Simulation summary

Q: What does DFT (PBEsol) give for BaNi2P2 (space group I4/mmm)?
A: The formation enthalpy is -0.86 eV/atom.

Task: estimate the DFT (r2SCAN) result for PtVSi (space group Pnma, orthorhombic).
Answer: formation enthalpy -0.79 eV/atom

Task: estimate the hybrid DFT (HSE06) result for GaBiO3 (space group Cmc21, orthorhombic) (NM calculation).
Answer: formation enthalpy -1.43 eV/atom

Q: What does DFT (PBEsol) give for Rb2Na3(CN2)2(N3) (space group Fmmm)?
A: The formation enthalpy is -0.38 eV/atom.